Calculated properties

Calculations on the recoil ejection of Hf from the surface of (-111) facet of monoclinic HfO2, bare before replacement of O by 2 Cl at 3.1 nm⁻² (Hf given 22.56 eV along the outward surface normal, 5 Hf-O and 1 Hf-Cl bonds to the rest of the surface, Δz = 2.63 Å below the highest atom, 1.31 nm² cell, 0 K, single run) with r2SCAN molecular dynamics (remark: may be off, as the trajectory didn't conserve energy well) yield a potential energy change ΔV at 109.86 fs along the trajectory of 14.36 eV, a potential energy change ΔV at 137.34 fs along the trajectory of 15.04 eV, a potential energy change ΔV at 183.61 fs along the trajectory of 15.72 eV, a potential energy change ΔV at 259.21 fs along the trajectory of 15.42 eV, a potential energy change ΔV at 321.28 fs along the trajectory of 15.70 eV and a potential energy change ΔV at 391.73 fs along the trajectory of 16.07 eV.
With r2SCAN molecular dynamics, we obtain for one impact of a neutral 15 eV Ar atom on β-Si3N4(0001), bare and reconstructed (normal impact, 0.1 Å off the highest Si site, straight-line path 0.10 Å from an Si 0.6 Å beneath the top and 1.66 Å from an N at the top, slab temperature 0 K, depth zero at the host's top atom, positive beneath and negative above it) (remark: one trajectory, not a mean) a potential energy change ΔV at 1.3 fs along the trajectory of -0.02 eV, a potential energy change ΔV at 8.9 fs along the trajectory of 0.05 eV, a potential energy change ΔV at 16.6 fs along the trajectory of 0.75 eV, a potential energy change ΔV at 24.8 fs along the trajectory of 4.09 eV, a potential energy change ΔV at 30.9 fs along the trajectory of 9.14 eV and a potential energy change ΔV at 47.2 fs along the trajectory of 7.54 eV.
Calculations on one impact of a neutral 25 eV Xe atom on initially bare Si(100), with buckled dimers (p(2×2)), after adding 10.2 Cl per nm² (incident along the normal, aimed at a point 0.1 Å from the highest Si atom, on a line that passes 1.85 Å from Cl 1.0 Å above the top and 0.10 Å from Si at the top, slab at 0 K, depths below the host's highest atom, negative above it) with r2SCAN molecular dynamics (remark: one trajectory, not a mean) yield a potential energy change ΔV at 531.8 fs along the trajectory of 9.73 eV and a potential energy change ΔV at 573.8 fs along the trajectory of 8.51 eV.